| formula | case | theory | remark | result |
|---|---|---|---|---|
| amorphous HfO2 with a surface OH density of 6.7 nm⁻² | Si atom (in SiH3; bonded to 3 H, and to O of the surface) of reacted SiH3Cl (split into SiH3 (on O) and Cl (on Hf)), surface coverage 0.84 nm⁻² | r2SCAN ΔSCF on r2SCAN+rVV10 geometries | not checked against measurements; one small patch, and a learned potential made the glass; other products may be lower | Si 2p3/2 binding energy shift relative to Si bonded to 3 H and Cl in gas-phase SiH3Cl -2.21 eV; Si 2p3/2 initial-state shift with respect to Si bound to 3 H and Cl in the gas-phase SiH3Cl molecule -1.21 eV; Si 2p3/2 core-level shift, final-state (screening) term, referenced to Si bound to 3 H and Cl in gaseous SiH3Cl -1.00 eV |
| bare, unpassivated (10-10) AlN | Si atom (in Cl3Si; bonded to 3 Cl, and to Al of the surface) of the adsorbed product of the step Si2Cl6 → SiCl3* + SiCl3* (SiCl3 = trichlorosilyl), surface coverage 1.08 nm⁻² | r2SCAN ΔSCF on r2SCAN+rVV10 geometries | not checked against measurements; the product may have lower forms | BE(Si 2p3/2) − BE(Si 2p3/2, Si bonded to 3 Cl and Si in Si2Cl6 gas) -1.97 eV; initial-state contribution to the Si 2p3/2 core-level shift relative to Si bonded to 3 Cl and Si in gas-phase Si2Cl6 -0.73 eV; Si 2p3/2 BE shift due to final-state effects (ref. Si bound to 3 Cl and Si in Si2Cl6 vapour) -1.24 eV |
| germanium (100) surface (2×1) whose dimers each carry one hydrogen atom and one OH group, with all the groups on the same side of the row | Si atom (in Cl2HSi; bonded to H and 2 Cl, and to O of the surface) of reacted SiH2Cl2 (split into Cl2H2OSi (with OH from the slab, with no bond to the surface) and H (on Ge)), surface coverage 0.78 nm⁻² | HSE06 ΔSCF on r2SCAN+rVV10 geometries | not checked against measurements; other products may be lower | E_B(Si 2p3/2) − E_B(Si 2p3/2, Si bonded to 2 H and 2 Cl in SiH2Cl2 gas) -1.12 eV |